{"compound": "bare (110) face of tungsten", "system": "reaction Mo(NMe2)4 → Mo(NMe2)3* + NMe2* (Mo(NMe2)4 = tetrakis(dimethylamido)molybdenum) at a full inhibitor layer of aniline (bound by aniline → C6H6N* + ½ H2; 2.7 per nm²), less one molecule per cell,, 1.48 nm² surface unit cell, gas-phase pressure of 10 Pa", "method": "transition-state theory on r²SCAN+rVV10", "remark": "not checked against measurements; a higher saddle may lie on the way; its electronic state is in doubt; with estimated vibrations", "log10 of the prefactor of the reaction from the adsorbed state in s⁻¹ (250 °C)": 8.6, "log10 of the rate constant of the reaction from the adsorbed state in s⁻¹ (250 °C)": -1.0}
{"compound": "amorphous HfO2 with 6.7 OH/nm²", "system": "reaction CoCp(CO)2 → Co(CO)2* + C5H5* (CoCp(CO)2 = dicarbonyl(cyclopentadienyl)cobalt), 1.19 nm² surface unit cell, gas-phase pressure of 10 Pa", "method": "transition-state theory on r²SCAN+rVV10", "remark": "this method missed its lab check on sticking probabilities; a lower path may exist; one patch of a glass that a learned potential made; the saddle may be that of another motion; with estimated vibrations", "log10 of the prefactor of the reaction from the adsorbed state in s⁻¹ (250 °C)": 13.1, "log10 of the rate constant of the reaction from the adsorbed state in s⁻¹ (250 °C)": -8.6}
{"compound": "bare Cu(111)", "system": "reaction [C2H5O]* + HfCl4 → Cl* + [C2H5O]HfCl3 at a full inhibitor layer of ethanol (bound by EtOH → C2H5O* + ½ H2; 4.7 per nm²), 1.48 nm² cell, gas at 10 Pa", "method": "transition-state theory on r²SCAN+rVV10", "remark": "not checked against measurements; a lower path may exist; from a constrained structure, not a true saddle; the top may be a constrained point on the way into the layer; with estimated vibrations", "log10 of the prefactor of the reaction from the adsorbed state in s⁻¹ (250 °C)": 12.7, "log10 of the rate constant of the reaction from the adsorbed state in s⁻¹ (250 °C)": 9.8}
{"compound": "bare (0001) face of ruthenium", "system": "reaction Hf(NMe2)4 → Hf(NMe2)3* + NMe2* (Hf(NMe2)4 = tetrakis(dimethylamido)hafnium) at a full inhibitor layer of phenol (bound by phenol → C6H5O* + ½ H2; 2.5 per nm²), 1.57 nm² surface unit cell, gas-phase pressure of 10 Pa", "method": "transition-state theory on r²SCAN+rVV10", "remark": "not checked against measurements; from a constrained structure, not a true saddle; the inhibitors move aside, over an unknown barrier; with estimated vibrations", "log10 of the prefactor of the reaction from the adsorbed state in s⁻¹ (250 °C)": 8.6, "log10 of the rate constant of the reaction from the adsorbed state in s⁻¹ (250 °C)": -8.6}
{"compound": "clean TiN(100)", "system": "reaction RuO4 → RuO3* + O* at a full inhibitor layer of CF3COOH (bound by CF3COOH → C2O2F3* + ½ H2; 5.6 per nm²), 1.78 nm² surface unit cell, gas-phase pressure of 10 Pa", "method": "transition-state theory on r²SCAN+rVV10", "remark": "not checked against measurements; from a constrained structure, not a true saddle; its electronic state is in doubt; other bonds change too; the inhibitors move aside, over an unknown barrier; the top is only an upper limit; the top may be a constrained point on the way into the layer; with estimated vibrations", "log10 of the prefactor of the reaction from the adsorbed state in s⁻¹ (250 °C)": 10.8, "log10 of the rate constant of the reaction from the adsorbed state in s⁻¹ (250 °C)": -2.3, "log10 of the forward rate per site in s⁻¹, ignoring the reverse reaction (250 °C)": -11.7}
{"compound": "amorphous SiO2 with 4.1 OH/nm²", "system": "reaction O-[C3H9Si]* + CoCp(CO)2 → O-Co(CO)2* + [C3H9Si]C5H5 (CoCp(CO)2 = dicarbonyl(cyclopentadienyl)cobalt) at a full inhibitor layer of (dimethylamino)trimethylsilane (bound by SiMe3(NMe2) + H* → SiC3H9* + C2H7N; 2.8 per nm²), 1.45 nm² surface unit cell, gas-phase pressure of 10 Pa", "method": "transition-state theory on r²SCAN+rVV10", "remark": "not checked against measurements; from a constrained structure, not a true saddle; one patch of a glass that a learned potential made; the slab has a lower form; with estimated vibrations", "log10 of the prefactor of the reaction from the adsorbed state in s⁻¹ (250 °C)": 12.8}
{"compound": "a-Al2O3 (7.2 OH/nm²) bearing O-MoOF3* from O-H* + MoOF4 → O-MoOF3* + HF", "system": "reaction MoOF3* + H2 → MoHF3(OH)*, 1.11 nm² surface unit cell, gas-phase pressure of 10 Pa", "method": "transition-state theory on r²SCAN+rVV10", "remark": "not checked against measurements; a lower path may exist; one patch of a glass that a learned potential made; the slab has a lower form; with estimated vibrations", "log10 of the prefactor of the reaction from the adsorbed state in s⁻¹ (250 °C)": 10.6, "log10 of the rate constant of the reaction from the adsorbed state in s⁻¹ (250 °C)": -9.0}